Simulation summary

Calculations on Ti3V2Al in Cmmm with r2SCAN meta-GGA yield a bulk modulus of 134 GPa. Calculations on Re at the Sn position in CuAl2-type FeSn2 (1 out of 16) with DFT (PBEsol) (remark: not the ground state) yield a length of lattice vector a of 6.395 angstrom, a unit cell dimension c of 5.211 angstrom, an average bond length at the dopant site (15 nearest neighbors) of 3.066 angstrom and a change in average atomic volume of -2.006 %. With DFT (PBEsol), we obtain for the (010) surface plane of MnBSi in P2_1/m (film thickness 5.7 Å) an electronic density of states near the Fermi level (within about 0.2 eV) of 0.630 states/eV per atom, a spin polarization around the Fermi energy of -4.86 % and a largest on-site spin moment of 1.675 μB. Calculations on the (101) surface plane of MnAl in P4/mmm (film thickness 8.5 Å) with PBEsol+DMFT yield a long-time d-shell moment in the paramagnet (maximum over sites) of 2.826 μB and a maximum instantaneous local moment of a d shell of 3.154 μB. Calculations on MgCdZn2TeSe3 in Pm with r2SCAN meta-GGA yield an E_form of -0.84 eV per atom. Calculations on Ta3W2Fe in P4/mmm with BLYP yield an electronic density of states near the Fermi level (within about 0.4 eV) of 0.686 states/eV per atom, a spin polarization around the Fermi energy of 19.10 % and a largest on-site spin moment of 1.067 μB. Calculations on the (110) surface plane of Cd2SSe in I-42d (film thickness 8.4 Å) with HISS yield a calculated minimum direct energy gap of 2.807 eV. Calculations on a neutral Mg-on-Cd antisite in MgCdZnS3 in Cm (36-atom cell, from the pure elements) with HSE06 hybrid DFT (remark: doubtful: it includes the strain energy of another functional's geometry) yield an E_form of -1.61 eV. With DFT (PBEsol), we obtain for W substituting for Mg in karrooite (MgTi2O5) in Cmcm (1 in 6) (remark: doubtful: the moment doesn't fit the electron count, so bands are partly filled on this k-mesh) a calculated largest spacing between adjacent energy levels near the Fermi level of 2.917 eV and a calculated occupied-unoccupied gap of 0.000 eV. As measured, undoped MgTi2O5 (pseudobrookite, Cmcm) has a band gap of 3.4 eV. With rVV10, we obtain for arsenic replacing tellurium (As_Te) (site 1 of 2) in NbW3Se6Te2 in P3m1 (substitution level 1/6) an electronic density of states near the Fermi level (within about 0.4 eV) of 0.448 states/eV per atom. Calculations on a neutral vacant manganese site (Va_Mn) in TiMn2Sb in Fm-3m (32-atom supercell, elemental reference states) with PET-OMat-S (machine-learned potential) yield an E_form of 0.39 eV. Calculations on neutral antisite zinc on the magnesium sublattice (Zn_Mg) in MgZn3SeTe3 in Pmm2 (32-atom supercell, elemental reference states) with r2SCAN+SOC (remark: doubtful: it includes the strain energy of another functional's geometry) yield an E_form of 1.17 eV.